| Crystal | Theory | Remark | Result |
|---|---|---|---|
| one Re atom on free-standing monolayer 1H-MoS2 with two neighbouring empty S columns | r2SCAN+rVV10 | not checked against measurements; a trap on the path costs more to leave; leaving the opening costs more | through-sheet diffusion barrier from where the atom lands 1.55 eV |
| single Cr atom on free-standing graphene with a six-atom vacancy (one ring removed) whose 6 edge atoms are each terminated by one H | r2SCAN+rVV10 | not checked against measurements; assumes that the spin changes freely | through-sheet diffusion barrier from where the atom lands 1.49 eV |
| single Sn atom on freestanding 1T-HfSe₂ monolayer with one Se vacancy in the top Se layer | RPBE on r2SCAN+rVV10 geometries | not checked against measurements; assumes that the spin changes freely | top-to-bottom penetration barrier (E_b) from the as-landed adsorbed state 3.16 eV; crossing barrier from the lower face to the upper face, with the landed adatom as initial state 2.10 eV |
| one Fe atom on free-standing pristine monolayer 1H-WS2 | r2SCAN+rVV10 | not checked against measurements | through-sheet diffusion barrier from where the atom lands 2.61 eV |
| Y adatom on a free-standing 1H-WS₂ monolayer with a nearest-neighbour S divacancy in the top layer | rev-vdW-DF2 on r2SCAN+rVV10 geometries | not checked against measurements | top-to-bottom penetration barrier (E_b) from the as-landed adsorbed state 5.69 eV; crossing barrier from the lower face to the upper face, with the landed adatom as initial state 3.34 eV |
| one Mn atom on free-standing monolayer 1T-PtSe2 with two Se vacancies, one in each face and as close as they can be | r2SCAN+rVV10 | not checked against measurements; leaving the opening costs more | through-sheet diffusion barrier from where the atom lands 0.78 eV |
| one Mo atom on free-standing monolayer 1T-ZrS2 with two S vacancies, one in each face and as close as they can be | rev-vdW-DF2 on r2SCAN+rVV10 geometries | not checked against measurements; may not be converged; the empty opening is metastable; a trap on the path costs more to leave; assumes that the spin changes freely | through-sheet diffusion barrier from where the atom lands 0.97 eV |
| free-standing monolayer 1T-PtSe₂ with one Pt vacancy and one adsorbed Sn atom | rev-vdW-DF2 on r2SCAN+rVV10 geometries | not checked against measurements; may not be converged; the atom pulls one of the sheet's from its place; a trap on the path costs more to leave; from below, a trap on the path costs more to leave; assumes that the spin changes freely; leaving the opening costs more | top-to-bottom penetration barrier (E_b) from the as-landed adsorbed state 1.06 eV; crossing barrier from the lower face to the upper face, with the landed adatom as initial state 1.14 eV |
| Cu on free-standing pristine graphene under +4% biaxial strain (tensile) | HSE06+rVV10 on r2SCAN+rVV10 geometries | not checked against measurements | through-sheet diffusion barrier from where the atom lands 7.22 eV |
| one Ga atom on free-standing monolayer 1T-PtS2 with two S vacancies, one in each face and as close as they can be | HSE06+rVV10 on r2SCAN+rVV10 geometries | not checked against measurements; the empty opening is metastable; a trap on the path costs more to leave; leaving the opening costs more | through-sheet diffusion barrier from where the atom lands 0.73 eV |
| one V atom on free-standing monolayer 1H-MoS₂ with O substituting both S atoms of one column | RPBE on r2SCAN+rVV10 geometries | not checked against measurements; a trap on the path costs more to leave; assumes that the spin changes freely | through-sheet diffusion barrier from where the atom lands 2.73 eV |
| Zn adatom on freestanding 1H-MoS₂ (monolayer) with one Mo atom substituted by Nb | HSE06+rVV10 on r2SCAN+rVV10 geometries | not checked against measurements | through-sheet diffusion barrier from where the atom lands 4.98 eV |